{"compound": "hydroxyl-terminated α-Al2O3(0001) at a bridging OH coverage of 15.3 nm⁻²", "system": "Al atom (bonded to 3 C, and to O of the surface) of intact adsorbed AlMe3, surface coverage 0.73 nm⁻²", "method": "r2SCAN ΔSCF on r2SCAN+rVV10 geometries", "remark": "its lab check passed, but had no case like this; its calibration, in a metal, may not carry over", "aluminum 2p3/2 ionisation energy referred to the adsorbate-free surface's vacuum level after calibration against a single measured line [eV]": 76.88}